Calculated properties

| crystal | space group | case | theory | remark | result |
|---|---|---|---|---|---|
| V2N | P-31m | Cu migration by the vacancy mechanism, on V's site, paired with a vacancy of V | DFT (r2SCAN) | this method missed its lab check | extrinsic diffusion activation energy (fixed vacancy concentration) 2.43 eV |
| 2% biaxially compressed free-standing ML 2H-MoS2 containing one S_Mo defect | - | - | r2SCAN+rVV10 + SOC | such values missed their lab check | (1+/0) donor level above the valence band 0.01 eV; (1+/0) donor level below the conduction band 1.91 eV; Fermi-level position of the +1/0 charge-state transition, with the vacuum level as zero -6.02 eV; (0/1-) acceptor level above the valence band 1.27 eV; (0/1-) acceptor level below the conduction band 0.65 eV; Fermi-level position of the 0/-1 charge-state transition, with the vacuum level as zero -4.76 eV |
| single iridium adatom on copper (100) subjected to 3% in-plane biaxial compression | - | - | transition-state theory on PBEsol with r2SCAN+rVV10's prefactor | not checked against measurements; the prefactor is assumed, and may be tenfold off | atomic exchange rate per path, adatom with surface atom, at 25 °C 0.012 s⁻¹; atomic exchange rate per path, adatom with surface atom, at 100 °C 9.6 s⁻¹; atomic exchange rate per path, adatom with surface atom, at 250 °C 19000 s⁻¹; atomic exchange rate per path, adatom with surface atom, at 400 °C 1.3e+06 s⁻¹ |
| gaseous NH2OH | - | name: hydroxylamine | r2SCAN-D4//ωB97X-D3(BJ) | this method's mean absolute error is over its lab check's limit | vertical ionisation energy (VIE) 10.39 eV |
| PH3 adsorbed on bare NiAl(110) | - | coverage 1.08 per nm², intact | rev-vdW-DF2 | - | shortest bond from adsorbate P to surface Ni 2.18 Å |
| In-Ga-O in the amorphous phase (In:Ga at. ratio 2:1) | - | In atom (bonded to 5 O at 2.03 to 2.46 Å), quenched sample no. 1, free of defects | LAK on r2SCAN geometries | such values missed their lab check, which had only other elements; a learned potential made the glass | indium-115 quadrupolar coupling C_Q 202 MHz |
| *CH3 → *CH2 + *H on NbSi2(10-12) (Si-terminated) | - | - | harmonic transition-state theory on rev-vdW-DF2 | this method missed its lab check on barriers; the barrier may be too low, as DFT didn't follow the whole path | log10 of the forward rate constant in s⁻¹ at 200 °C 4.4; log10 of the forward rate constant in s⁻¹ at 300 °C 5.9; log10 of the forward rate constant in s⁻¹ at 400 °C 6.9; common logarithm of the rate constant of the back reaction in s⁻¹ per site, at 300 °C and unit coverages 6.1 |
| bare NiSi(010), in the setting Pnma, whose b is the shortest axis | - | F atom (bonded to Si of the surface) of reacted SiF4 (split into F3Si (on Si) and F (on Si)), coverage 0.89 per nm² | PBEsol ΔSCF on r2SCAN+rVV10 geometries | its lab check passed, but had no case like this; the thin slab distorts; the surface is metastable, as it has a lower form; other products may be lower | E_B(F 1s) (E_F = 0, calibrated to one experimental line) 685.06 eV |
| β-ZrF4(-111) | - | ligand transfer F* + SiHCl(CH3)2 → Cl* + SiHF(CH3)2, which hands Cl to a top Zr atom (originally bonded to 6 F), 1.80 nm² cell | HSE06-D3(BJ)//r2SCAN+rVV10 | not checked against measurements | binding energy of the reactant on the surface before reaction (negative if bound) -0.67 eV; energy of reaction between the separated reactants and the separated products -0.11 eV; ΔE from separated reactants to adsorbed products, prior to desorption -0.51 eV; energy of the desorbed gaseous product relative to its adsorbed state 0.40 eV |
| amorphous In-Ga-Zn oxide (In:Ga:Zn = 2:2:1) | - | In atom (bonded to 5 O and 1 H; to 5 O without the defect; 2.04 Å from the defect) at interstitial H (charge -1; as H on metal; nearest metals Ga at 1.8 Å, Zn at 1.9 Å, In at 2.0 Å, Ga at 3.3 Å and Zn at 3.7 Å) | LAK on r2SCAN geometries | such values missed their lab check, which had only other elements; a learned potential made the glass; usually not the lowest form at this charge; the sign means little, as η is near 1 | indium-115 quadrupolar coupling C_Q 200 MHz |
| reaction IrCp(CO)2* → Ir(CO)2* + (Cp)* on Si-terminated IrSi(011) (axes b < a < c) | - | - | rev-vdW-DF2 | this method puts whole depositions too far uphill | reaction energy for separately adsorbed reactants and products -1.02 eV |
| Ga-Zn-O in the amorphous phase (Ga:Zn at. ratio 1:5) | - | O atom (bonded to 4 Zn at 1.96 to 2.04 Å), quenched sample no. 1, free of defects | r2SCAN with semicore states | such values missed their lab check; a learned potential made the glass | nuclear quadrupole coupling constant C_Q of ¹⁷O 2.09 MHz |
| the transition state of the gas-phase ligand exchange GeH4 + Al(CH3)3 → GeH3CH3 + AlH(CH3)2 | - | singlet path | ωB97X-D3(BJ) | - | length of the Ge-H bond being cleaved 1.81 Å; Mayer bond order of the breaking Ge–H bond 0.40; length of the Al-C bond being cleaved 2.10 Å; Mayer bond order of the breaking Al–C bond 0.64; length of the forming Ge–C bond 2.34 Å; Mayer bond order (MBO) of the Ge–C bond being formed 0.48 |
| neutral Ge atom interacting with a neutral Ir atom in vacuum | - | head-on approach along the lowest potential curve found, at the stated c.m. energy | scalar-relativistic ωB97M-V | not checked against measurements | distance of closest approach r_0 at E = 1000 eV 0.670 Å; distance of closest approach r_0 at E = 3000 eV 0.4964 Å |
| Al(CH3CH(CH3)O)(C2H5)2/γ-TiAl(110) (Al termination) | - | - | detailed balance with unit sticking on r2SCAN+rVV10//rev-vdW-DF2 | the same calculation in rev-vdW-DF2 missed its lab check on binding energies; some starts fell apart, so it may be short-lived; the slab's lower magnetic state isn't used | log10 of the thermal desorption rate constant k_des in s⁻¹ at 200 °C -3.8; log10 of the thermal desorption rate constant k_des in s⁻¹ at 300 °C 0.3; log10 of the thermal desorption rate constant k_des in s⁻¹ at 400 °C 3.1 |
| layer-ordered wurtzite AlN with B on 8.33% of cation sites, filling one basal plane after the next adjacent one | - | fully relaxed Al44B4N48 supercell | r2SCAN+rVV10 | - | effective coordination number of aluminum 4.0; mean Al bond length 1.883 Å; effective coordination number of boron 3.6; mean B bond length 1.622 Å; effective coordination number of nitrogen 3.7; mean N bond length 1.844 Å |
| the reaction CH2CCHCH* → C2H2* + CH2C* on Ir(111) | - | - | r2SCAN+rVV10//rev-vdW-DF2 | the same calculation in rev-vdW-DF2 missed its lab check | intrinsic activation energy of the surface step, from the adsorbed reactant 1.13 eV |
| OH-terminated amorphous Al2O3 (7.2 OH nm⁻²) | - | reaction C6H13S* + H* → HexSH at a full inhibitor layer of hexanethiol (bound by HexSH + OH* → C6H13S* + H2O; 4.5 per nm²), lateral cell area: 1.11 nm² | r2SCAN+rVV10 | one patch of a glass that a learned potential made; the slab has a lower form | QTAIM charge of the reacting Al atom at the transition state 2.56 e; QTAIM charge of the reacting O atom at the transition state -1.60 e; QTAIM charge of the reacting H atom at the transition state 0.42 e; QTAIM charge of the reacting S atom at the transition state -0.62 e |
| gaseous GaBr3(NCMe) | - | name: (acetonitrile)tribromogallium | ωB97M-V without VV10//ωB97X-D3(BJ) | not checked against measurements | mean static electronic polarizability volume α′ 18.6 Å3 |
| reaction cyclo[CH2CH2CHCHCH]* → CpH* + H* on Si-terminated PtSi(011) (axes b < a < c) | - | - | r2SCAN+rVV10//rev-vdW-DF2 | not checked against measurements | reaction energy for separately adsorbed reactants and products -0.50 eV |
| gas-phase bond cleavage of CF3OCF=CF2 giving CF3OCCF2 + F | - | parent molecule: perfluoro(methyl vinyl ether) | B2GP-PLYP-D3(BJ)//ωB97X-D3(BJ) | not checked against measurements | bond dissociation energy (BDE) at 0 K 5.19 eV |
| hafnon (HfSiO4) | - | Si_{Hf} center, charge -1, spin 1/2, about C1 symmetry, nucleus: O with 2 Si at 1.65 to 1.75 Å and 1 Hf at 2.35 Å, 1.75 Å from the atom with the most spin | DD-PBE0 on HSE06 geometries | - | isotropic part of the ¹⁷O hyperfine tensor -78.4 MHz; ¹⁷O axial hyperfine parameter b with A∥ = a + 2b -7.70 MHz; electric quadrupole interaction constant eQV_zz/h of O-17 -5.03 MHz; atomic spin population (Voronoi partitioning) 0.049 electrons |
| amorphous In-Ga-Zn-O (In:Ga:Zn = 1:3:6) | - | O atom (bonded to 1 Ga and 2 Zn at 1.79 to 1.95 Å), quenched sample no. 1, free of defects | DFT (r2SCAN) | such values missed their lab check; a learned potential made the glass | nuclear quadrupole coupling constant C_Q of ¹⁷O 5.36 MHz; quadrupole asymmetry parameter η 0.40 |
| neutral Sn atom interacting with a neutral W atom in vacuum | - | lowest electronic state found, relative to the separated-atom limit | scalar-relativistic PBE0 | not checked against measurements | interaction potential at an internuclear distance of 0.4 Å 8152.3 eV; interaction potential at an internuclear distance of 0.45 Å 5624.3 eV; interaction potential at an internuclear distance of 0.5 Å 3999.7 eV; interaction potential at an internuclear distance of 0.6 Å 2177.5 eV; interaction potential at an internuclear distance of 0.7 Å 1246.3 eV; interaction potential at an internuclear distance of 0.8 Å 732.0 eV |